Calculated properties

DFT (r2SCAN) predicts that Fe<sub>6</sub>GaSc<sub>12</sub> (Im-3) has an average Bader volume per Sc atom of 14.5 Å3, an average Bader volume per Fe atom of 25.7 Å3 and an average Bader volume per Ga atom of 38.1 Å3.

DFT (r2SCAN) predicts that TiNi4Zn (F-43m) has an average Bader volume per Ti atom of 9.9 Å3, an average Bader volume per Ni atom of 12.2 Å3 and an average Bader volume per Zn atom of 12.5 Å3.

DFT (r2SCAN) predicts that Ta2CoRhGe2 (Pm) has an average Bader volume per Ta atom of 14.6 Å3, an average Bader volume per Co atom of 14.2 Å3, an average Bader volume per Rh atom of 19.2 Å3 and an average Bader volume per Ge atom of 17.5 Å3.

r2SCAN+U predicts that CaMg<sub>14</sub>O<sub>16</sub>V (P4/mmm) has an average Bader volume per Ca atom of 9.7 Å3, an average Bader volume per Mg atom of 4.6 Å3, an average Bader volume per V atom of 9.5 Å3 and an average Bader volume per O atom of 14.2 Å3.

DFT (r2SCAN) gives Ca2Ag3ZnAl4 (P-4m2) an average Bader volume per Ca atom of 14.8 Å3, an average Bader volume per Ag atom of 31.0 Å3, an average Bader volume per Zn atom of 22.2 Å3 and an average Bader volume per Al atom of 14.7 Å3.

DFT (r2SCAN) predicts that Ni<sub>3</sub>RuSi<sub>4</sub>Y<sub>2</sub> (P-4m2) has an average Bader volume per Y atom of 14.2 Å3, an average Bader volume per Ni atom of 14.8 Å3, an average Bader volume per Ru atom of 19.7 Å3 and an average Bader volume per Si atom of 14.5 Å3.

DFT (r2SCAN) predicts that Ac<sub>6</sub>O<sub>12</sub>W (R-3) has an average Bader volume per Ac atom of 22.4 Å3, an average Bader volume per W atom of 9.0 Å3 and an average Bader volume per O atom of 15.9 Å3.

DFT (r2SCAN) predicts that InTm<sub>2</sub> (P6<sub>3</sub>/mmc) has an average Bader volume per Tm atom of 20.5 Å3 and an average Bader volume per In atom of 38.9 Å3.

DFT (r2SCAN) predicts that AcN<sub>4</sub>Rb<sub>2</sub>Re (Pmn2<sub>1</sub>) has an average Bader volume per Rb atom of 26.8 Å3, an average Bader volume per Ac atom of 26.6 Å3, an average Bader volume per Re atom of 13.7 Å3 and an average Bader volume per N atom of 20.0 Å3.

DFT (r2SCAN) gives F<sub>6</sub>HfLiRb (P-31c) an average Bader volume per Rb atom of 27.2 Å3, an average Bader volume per Li atom of 3.0 Å3, an average Bader volume per Hf atom of 9.8 Å3 and an average Bader volume per F atom of 17.0 Å3.

DFT (r2SCAN) predicts that VCr2Ir5 (Immm) has an average Bader volume per V atom of 8.8 Å3, an average Bader volume per Cr atom of 9.4 Å3 and an average Bader volume per Ir atom of 16.4 Å3.

r2SCAN+rVV10 gives LiBC<sub>2</sub>O<sub>4</sub>F<sub>2</sub>·2H<sub>2</sub>O (P2<sub>1</sub>/c) an average Bader volume per Li atom of 2.9 Å3, an average Bader volume per H atom of 2.0 Å3, an average Bader volume per B atom of 1.1 Å3, an average Bader volume per C atom of 4.7 Å3, an average Bader volume per O atom of 15.9 Å3 and an average Bader volume per F atom of 16.2 Å3.

DFT (r2SCAN) gives CoNbRbSe<sub>3</sub> (P2<sub>1</sub>/m) an average Bader volume per Rb atom of 27.5 Å3, an average Bader volume per Co atom of 12.8 Å3, an average Bader volume per Nb atom of 13.7 Å3 and an average Bader volume per Se atom of 30.5 Å3.

DFT (r2SCAN) predicts that HfRe<sub>2</sub> (P6<sub>3</sub>/mmc) has an average Bader volume per Hf atom of 13.3 Å3 and an average Bader volume per Re atom of 19.0 Å3.

r2SCAN+rVV10 predicts that C<sub>18</sub>H<sub>14</sub>N<sub>4</sub> (P-1) has an average Bader volume per C atom of 9.5 Å3, an average Bader volume per H atom of 6.1 Å3 and an average Bader volume per N atom of 16.7 Å3.

DFT (r2SCAN) predicts that Ca4Ni3In16 (P4/mmm) has an average Bader volume per Ca atom of 14.4 Å3, an average Bader volume per Ni atom of 16.6 Å3 and an average Bader volume per In atom of 26.4 Å3.